Computed values

* Ba3BiAsS8 (P3m1): r2SCAN meta-GGA (remark: doubtful: the cell and its end members may not have kept one structure) mixing enthalpy with respect to P-3m1 Ba3As2S8 and P-3m1 Ba3Bi2S8 10.67 meV atom⁻¹